DFT results

barium lanthanum telluride BaLa2Te4 (space group Cmcm, #63), (001) facet, terminated by a half layer of BaTe over Te, from the bulk band edges by r2SCAN+rVV10 => ionization potential (IP) 5.34 eV
plutonium iridium silicide PuIr2Si2 (space group P4/nmm, #129), (101) facet, terminated by a half layer of Pu over IrSi by DFT-r2SCAN => azimuthally averaged tensile surface stress 2.4 N/m
Rb4CdBr6 (space group R-3c), (10-11) surface, ending in Rb over Br, from the bulk band edges by r2SCAN+rVV10 => E_vac − E_CBM 2.48 eV
Bi3SbSe6 (space group P21/m, #11), interchange of one Bi atom and one Sb atom, charge: 0 by r2SCAN+rVV10 => formation energy of a close antisite pair -0.11 eV